Simulation summary

C on Si's site with added F near the interface of nitrided SiO2 on the polar faces of 4H-SiC, 0.7 Å into the 4H-SiC from interface 1, the Si face, (0001), of 4H-SiC against nitrided SiO2 | HSE06 (remark: one site in one model; one charge is only metastable; this method missed its lab check) | ε(+3/+1) − E_VBM, 4H-SiC -0.35 eV | ε(+2/+1) − E_VBM, 4H-SiC -2.12 eV